Simulation summary

Q: What does LAK on r2SCAN geometries give for a Zn atom (bonded to 4 O; to 5 O without the defect; 2.36 Å from the defect) at an O vacancy holding one H (charge +1; as H on metal; the missing O was bonded to 1 In and 3 Zn; nearest metals Zn at 1.8 Å, In at 2.1 Å, Zn at 2.4 Å, Zn at 2.4 Å and In at 3.6 Å) in a-InGaZnO (In:Ga:Zn = 5:1:6) (remark: such values missed their lab check; a learned potential made the glass)?
A: The ⁶⁷Zn NQCC (C_Q) is 27.2 MHz.

Q: What does LAK on r2SCAN geometries give for a Zn atom (bonded to 4 O; 2.83 Å from the defect) at an O vacancy (charge 0; the missing O was bonded to 1 Ga and 2 Zn; nearest metals Ga at 1.6 Å, Zn at 1.7 Å, Zn at 2.4 Å, Zn at 2.8 Å and Zn at 2.8 Å) in non-crystalline Ga-Zn oxide of metal composition Ga:Zn = 1:5 (remark: such values missed their lab check; a learned potential made the glass)?
A: The ⁶⁷Zn NQCC (C_Q) is 17.3 MHz.

Task: estimate the HSE06 on r2SCAN geometries result for a Zn atom (bonded to 4 O; 3.28 Å from the defect) at an O vacancy (charge +2; the missing O was bonded to 1 In, 1 Ga and 1 Zn; nearest metals In at 2.6 Å, Zn at 2.7 Å, Zn at 2.8 Å, Ga at 2.9 Å and In at 3.1 Å) in non-crystalline InGaZnO4 formed by cooling at 270 kelvin per picosecond (remark: such values missed their lab check; a learned potential made the glass; includes a lasting rearrangement of the glass).
Answer: ⁶⁷Zn NQCC (C_Q) 33.7 MHz

Task: estimate the HSE06 on r2SCAN geometries result for a Zn atom (bonded to 4 O; 2.59 Å from the defect) at interstitial H (charge -1; as a hydroxyl; nearest metals Ga at 2.4 Å, Zn at 2.5 Å, Zn at 2.6 Å, Zn at 2.7 Å and Ga at 2.9 Å) in amorphous In-Ga-Zn oxide (In:Ga:Zn = 1:3:6) (remark: such values missed their lab check; a learned potential made the glass; metals trap two of the electrons, and in HSE06 such forms are almost never as stable as charge +1; includes a lasting rearrangement of the glass).
Answer: ⁶⁷Zn NQCC (C_Q) 17.9 MHz